DFT results

r2SCAN gives LaTi2Si2N (I4/mmm) a calculated band gap of 0.00 eV.

GLLB-SC gives Pb3CdSTe3 (Amm2, #38) a calculated band gap of 1.43 eV.

rMS-RPBEl gives ordered SrTe0.6S0.2Se0.2 (Cm, #8) a calculated band gap of 2.21 eV.

HSE06 gives Ti2PdB2 (Cmmm) a calculated band gap of 0.00 eV.

PBEsol predicts that Cd6STe5 (P-3m1) has a calculated band gap of 0.00 eV.

HSE06 predicts that Cs2AuP (Cmcm) has a calculated band gap of 1.39 eV.

HSE12 gives CaMg5As4 (P-3m1) (-1.5% biaxial strain in the (10-10) plane) a calculated band gap of 1.76 eV.

HSE06 gives ordered CdS0.375Se0.625 (R3m, #160) a calculated band gap of 1.54 eV.